According to rev-vdW-DF2, neutral argon at an interstitial site in CaAlAsO (P63mc, No. 186) (calculated in a cell of 32 atoms) has a calculated widest DOS gap near the Fermi level EF of 1.948 eV and a calculated HOMO-LUMO gap of 1.948 eV.

At the r2SCAN level, a neutral vacant zinc site in Mn2ZnC (P63/mmc, No. 194) (32-atom supercell, elemental reference states) shows an E_form of 1.82 eV.

At the r2SCAN level, a neutral vacant hafnium site (site 1 of 6) in Hf6TiC5N2 (Cm, No. 8) (calculated in a cell of 42 atoms) (remark: doubtful: the average over energy may be far from the value at the Fermi level itself, and can even change the other way) shows a density of states within about 0.4 eV of the Fermi energy of 0.122 states/eV per atom.

At the r2SCAN level, the (001) surface of RhAsS (P213, No. 198) (thickness t = 5.8 Å) shows a calculated lowest direct band-gap energy E_dir of 0.521 eV.